Calculated properties

- Mo(C6H6)_ad → Mo_ad + C6H6_ad on O/Mo(110) (10.7 preadsorbed O atoms/nm²), surface cell area 1.12 nm²: harmonic transition-state theory on RPBE//rev-vdW-DF2 (remark: the layer rearranges into a higher form than its reference, and a lower one may exist; the layer has a lower arrangement that the search missed; only an estimate, as no saddle converged) log10 of the reverse rate constant in s⁻¹ at 300 °C, per site at unit coverages 9.6
- reaction Al(CH3)3Cl* + TiCpCl2* → Ti(CH3)CpCl2* + Al(CH3)2Cl* on Al-terminated γ-TiAl(110): harmonic transition-state theory on r2SCAN+rVV10//rev-vdW-DF2 (remark: the same calculation in rev-vdW-DF2 missed its lab check on barriers; the energy of spin polarization is rev-vdW-DF2's; only an estimate, as no saddle converged; the slab's lower magnetic state isn't used) log10 of the reverse rate constant in s⁻¹ at 300 °C, per site at unit coverages 0.4
- reaction SiBr* + H* → HBr* + Si* on Si-terminated tetragonal MoSi2(112): harmonic transition-state theory on rev-vdW-DF2 (remark: this method missed its lab check on barriers) log10 of the reverse rate constant in s⁻¹ at 300 °C, per site at unit coverages 11.3
- Al(C2H5)3* + TiF4* → Al(C2H5)3F* + TiF3* step on the (110) surface of Al3Ti with Al termination: harmonic transition-state theory on r2SCAN+rVV10//rev-vdW-DF2 (remark: the same calculation in rev-vdW-DF2 missed its lab check on barriers; may include the slab's own magnetism; only an estimate, as no saddle converged; a reactant or product has no intact minimum) log10 of the reverse rate constant in s⁻¹ at 300 °C, per site at unit coverages 6.2
- the reaction O2* → 2 O* on Si-terminated PtSi(011) (axes b < a < c): harmonic transition-state theory on rev-vdW-DF2 (remark: this method missed its lab check on barriers; the surface itself rearranges; it probably has a faster way to split; no saddle, as the path falls straight to the products; a reactant or product has no intact minimum) log10 of the reverse rate constant in s⁻¹ at 300 °C, per site at unit coverages -11.3
- surface step RhCl(PF3)2* + Al* → Rh(PF3)2* + AlCl* on the (111) face of rhodium: harmonic transition-state theory on rev-vdW-DF2 (remark: this method missed its lab check on barriers; a lower minimum than the products' lies just after the saddle) log10 of the reverse rate constant in s⁻¹ at 300 °C, per site at unit coverages 6.8
- the reaction SiCl2F* → SiCl2* + F* on Si-terminated TaSi2(10-12): harmonic transition-state theory on rev-vdW-DF2 (remark: this method missed its lab check on barriers; the saddle has no imaginary mode on a rigid slab; a lower minimum than the products' lies just after the saddle) log10 of the reverse rate constant in s⁻¹ at 300 °C, per site at unit coverages 12.3
- Al(CH3)3* + RuF5* → Al(CH3)3F* + RuF4* on Ru(0001): harmonic transition-state theory on RPBE//rev-vdW-DF2 (remark: a bond is so stretched that an adsorbate may be little more than its pieces; a pose with a barely broken bond is lower; a lower path, on which other bonds change too, may exist; no saddle, as the path falls straight to the products; further bonds break past the saddle) log10 of the reverse rate constant in s⁻¹ at 300 °C, per site at unit coverages -7.8
- the reaction cyclo[CH2CH2CH2CHCHCH]* → chd* + H* on Si-terminated C49-TiSi2(021) (axes a < c < b), chd: 1,3-cyclohexadiene: harmonic transition-state theory on rev-vdW-DF2 (remark: this method missed its lab check on barriers) log10 of the reverse rate constant in s⁻¹ at 300 °C, per site at unit coverages 4.9
- surface step WO2Cl2* + H* → WO2Cl* + HCl* on the (110) face of tungsten: harmonic transition-state theory on RPBE//rev-vdW-DF2 (remark: probably too high; no saddle, and the path may rise further) log10 of the reverse rate constant in s⁻¹ at 300 °C, per site at unit coverages 9.2
- dissociation of adsorbed SiI2CH3 into adsorbed CH3 and SiI2 on the Si-terminated (112) surface of tetragonal WSi2: harmonic transition-state theory on rev-vdW-DF2 (remark: this method missed its lab check on barriers; a pose with a barely broken bond is lower; only an estimate, as no saddle converged) log10 of the reverse rate constant in s⁻¹ at 300 °C, per site at unit coverages 1.4
- SiCl3OC(CH3)(CHC(CH3)(O))* → acac* + SiCl3* on Co/Si-terminated CoSi(100), acac: acetylacetonate: harmonic transition-state theory on optB88-vdW//rev-vdW-DF2 (remark: the same calculation in rev-vdW-DF2 missed its lab check on barriers; only an estimate, as no saddle converged) log10 of the reverse rate constant in s⁻¹ at 300 °C, per site at unit coverages 1.4, log10 of the reaction probability per gas-surface collision at 300 °C 0.0
- AlCl2* + CuCl* -> AlCl3* + Cu* on Al-terminated θ-CuAl2 (001): harmonic transition-state theory on r2SCAN+rVV10//rev-vdW-DF2 (remark: the same calculation in rev-vdW-DF2 missed its lab check on barriers; the surface itself rearranges; a lower minimum than the products' lies just after the saddle) log10 of the reverse rate constant in s⁻¹ at 300 °C, per site at unit coverages 8.7